Q: What does r2SCAN+rVV10 give for the reaction Sn(tfac)2* + Htfac(g) → Sn(tfac)3* + H* (on O) (tfac = trifluoroacetylacetonate) at a top Sn atom (originally bonded to 5 O) on adsorbate-free rutile-type SnO2(110) (1.29 nm² surface cell) (remark: not checked against measurements; a state may be metastable; crowded by its periodic images; sensitive to the slab's thickness)?
A: The reaction energy of the ligand's uptake is -1.01 eV.

Task: estimate the ωB97M-V//r2SCAN+rVV10 result for the reaction AlI* + F* + HI(g) → AlI2* + HF(g) at the added Al atom (originally bonded to 5 F) on α-AlF3(01-12) with an added AlF3 monomer (1.92 nm² surface cell) (remark: not checked against measurements; a state may be metastable).
Answer: reaction energy of the ligand's uptake 0.56 eV

Q: What does RPBE//r2SCAN+rVV10 give for the reaction Ga(OCH3)* + CH3OH(g) → Ga(OCH3)2* + H* (on O) at a top Ga atom (originally bonded to 3 O) on pristine β-Ga2O3(010) (1.37 nm² surface cell) (remark: not checked against measurements; the surface is metastable, as it has a lower form)?
A: The reaction energy of the ligand's uptake is -1.57 eV.

Task: estimate the ωB97M-V//r2SCAN+rVV10 result for the reaction Zr(acac)3* + F* + Hacac(g) → Zr(acac)4* + HF(g) at a top Zr atom (originally bonded to 6 F) on (-111) surface of β-ZrF4 (1.80 nm² surface cell) (remark: not checked against measurements; a state may be metastable).
Answer: reaction energy of the ligand's uptake 0.28 eV

Task: estimate the ωB97M-V//r2SCAN+rVV10 result for the reaction AlBr* + F* + SiBr4(g) → AlBr2* + SiFBr3(g) at a top Al atom (originally bonded to 3 F and 3 O) on fluorinated α-Al2O3(0001), with 10.2 F per nm² (in a rebuilt form of the surface, 1.37 nm² cell) (remark: not checked against measurements; the starting site has a lower form; the surface has many rebuilt forms, and lower ones may exist).
Answer: reaction energy of the ligand's uptake -0.24 eV

Q: What does HSE06-D3(BJ)//r2SCAN+rVV10 give for the reaction Hf(OCH3)3* + F* + CH3OH(g) → Hf(OCH3)4* + HF(g) at a top Hf atom (originally bonded to already come out onto the surface, 6.3 Å from its site, and has 6 F) on fluorinated (-111) facet of m-HfO2 carrying 18.3 F per square nanometre (reconstructed surface, 1.31 nm² cell) (remark: not checked against measurements; includes a rearrangement of the surface; the surface has many rebuilt forms, and lower ones may exist; the surface is metastable, as it has a lower form)?
A: The reaction energy of the ligand's uptake is 0.19 eV.

Q: What does r2SCAN+rVV10 give for the reaction Hf* + Hacnac(g) → Hf(acnac)* + H* (on O) (acnac = 4-iminopent-2-en-2-olate) at a top Hf atom (originally bonded to 6 O) on bare m-HfO2(-111) surface (1.31 nm² surface cell) (remark: not checked against measurements)?
A: The reaction energy of the ligand's uptake is -2.60 eV.

Q: What does r2SCAN+rVV10 give for the reaction Sc(OCH3)* + F* + CH3OH(g) → Sc(OCH3)2* + HF(g) at a top Sc atom (originally bonded to 5 F) on five-coordinate site of ScF3(100) (1.62 nm² surface cell) (remark: not checked against measurements)?
A: The reaction energy of the ligand's uptake is 0.54 eV.

Q: What does r2SCAN+rVV10 give for the reaction Ru(hfac)* + Hhfac(g) → Ru(hfac)2* + 0.5 H2(g) at the added Ru atom (originally bonded to 3 Ru) on Ru(0001) slab with an adatom (1.57 nm² surface cell) (remark: not checked against measurements; its electronic state is in doubt)?
A: The reaction energy of the ligand's uptake is -3.24 eV.

Task: estimate the RPBE//r2SCAN+rVV10 result for the reaction Cu(C2H5)* + Cl* + C2H6(g) → Cu(C2H5)2* + HCl(g) at a top Cu atom (originally bonded to 4 Cl) on CuCl2(001) facet (1.67 nm² surface cell) (remark: not checked against measurements; a lower magnetic state may exist; a state may be metastable; an electron also moves, which the equation doesn't show; its electronic state is in doubt).
Answer: reaction energy of the ligand's uptake 1.55 eV

Q: What does RPBE//r2SCAN+rVV10 give for the reaction CuCl2* + N2H4(g) → CuCl2(N2H4)* at the added Cu atom (originally bonded to 3 Cu) on Cu(111) slab with an adatom (1.37 nm² surface cell) (remark: not checked against measurements)?
A: The reaction energy of the ligand's uptake is -0.22 eV.

Q: What does rev-vdW-DF2//r2SCAN+rVV10 give for the reaction Zn* + F* + CH4(g) → Zn(CH3)* + HF(g) at a top Zn atom (originally bonded to 5 F) on ZnF2(110) (1.65 nm² cell) (remark: not checked against measurements)?
A: The reaction energy of the ligand's uptake is 1.74 eV.

Task: estimate the rev-vdW-DF2//r2SCAN+rVV10 result for the reaction TiCl* + F* + SiCl4(g) → TiCl2* + SiFCl3(g) at a top Ti atom (originally bonded to 4 O and 2 F) on fluorinated anatase TiO2(101), with 10.3 F per nm² (1.16 nm² cell) (remark: not checked against measurements; a state may be metastable).
Answer: reaction energy of the ligand's uptake -0.14 eV

Q: What does rev-vdW-DF2//r2SCAN+rVV10 give for the reaction La* + F* + CH4(g) → La(CH3)* + HF(g) at a top La atom (originally bonded to 9 F) on LaF3(0001) facet (1.33 nm² surface cell) (remark: not checked against measurements)?
A: The reaction energy of the ligand's uptake is 2.96 eV.

Task: estimate the HSE06-D3(BJ)//r2SCAN+rVV10 result for the reaction Si* + F* + HCl(g) → SiCl* + HF(g) at a top Si atom (originally bonded to 3 N and 1 F) on β-Si3N4(0001) (θ_F = 6.0 nm⁻², θ_NH = 6.0 nm⁻²) (1.50 nm² surface cell) (remark: not checked against measurements).
Answer: reaction energy of the ligand's uptake 0.48 eV

Q: What does HSE06-D3(BJ)//r2SCAN+rVV10 give for the reaction Mg* + F* + Si(CH3)3(OCH3)(g) → Mg(OCH3)* + SiF(CH3)3(g) at a top Mg atom (originally bonded to 5 F) on MgF2(110) facet (1.58 nm² surface cell) (remark: not checked against measurements)?
A: The reaction energy of the ligand's uptake is 0.08 eV.